Calculated properties

Within PBEsol at r²SCAN's lattice, the N_P–Cd_In complex in cubic indium monophosphide (space group F4̄3m, No. 216) (defect charge -1, point group C3v) is found to have an average distance between the defect N and its 3 neighbouring In atoms in a supercell of 64 lattice sites sampled at a single k-point of 2.209 angstrom.